When the (010) monoclinic Si₂GeN₄ surface (space group #11) (slab thickness = 7.4 Å) is calculated with HSE06 hybrid DFT, the ionisation energy is 6.65 eV.